Computed values

r²SCAN+rVV10 run on chalcopyrite silver indium selenide finished: highest hole effective mass in any crystal direction = 0.76 m_e, energy separation to the next band at the valence band maximum = 0.18 eV, minimum CB to CB+1 separation ΔE_min around the CBM = 2.24 eV, smallest energy separation to the next band among states near the valence band maximum = 0.10 eV, abs(E_c↑ − E_c↓) = 0.00 eV, magnitude of the exchange splitting of the valence band edge = 0.00 eV
r²SCAN+rVV10 run on CaPb₂Cl₆ (I4/mmm, No. 139) finished: magnetization M = 0.00 μB per atom